r²SCAN gives the point defect Arᵢ in intermetallic Mo₃Al (Pm3̄n) (under 1 bar of Ar, if no compound forms) (remark: not checked against measurements) a common logarithm of the equilibrium Ar-to-host atom ratio in solid solution at 100 °C of -178.9, a common logarithm of the equilibrium Ar-to-host atom ratio in solid solution at 400 °C of -102.3 and a common logarithm of the equilibrium Ar-to-host atom ratio in solid solution at 800 °C of -66.8. PBE0-D3(BJ) on r²SCAN+rVV10 geometries predicts that one triplet O2 molecule in a-SiOₓ (x = 1.75, Si₄₀O₇₀ model) (at one cell's bottleneck, in a ring of 7 Si and 6 O atoms, centred 2.34 Å from the nearest atom of the undisturbed glass, closest contact O to O 2.63 Å) (remark: not checked against measurements; the glass is a bond-switching model; the search can miss sites where the gas takes an electron or reacts) has an activation energy for permeation, from the gas phase to the top of the easiest path through the glass of 0.40 eV and a migration barrier from the lowest-energy site to the highest saddle point on the most favorable path through the glass of 0.60 eV. r²SCAN+rVV10//rev-vdW-DF2 gives the reaction RhF6* → RhF5* + F* on Rh(111) precovered with 7.9 CO per nm² (1.01 nm² cell) (remark: the same calculation in rev-vdW-DF2 missed its lab check on clean surfaces' barriers; the energy of spin polarization is rev-vdW-DF2's; the slab's lower magnetic state isn't used; it binds differently on the clean surface) a ΔEa,app (covered − clean), with gas-phase reference states of 1.50 eV. HSE06 gives Nb_Hf-Hᵢ in baddeleyite-type HfO₂ (charge -1, spin 1/2, about C1 symmetry, nucleus: Nb with 1 H at 1.76 Å and 7 O at 2.08 to 2.32 Å, part of the defect and with the most spin) (remark: not checked against measurements) a ⁹³Nb quadrupolar coupling constant (CQ) of -46.5 MHz and an EFG asymmetry parameter η of 0.86.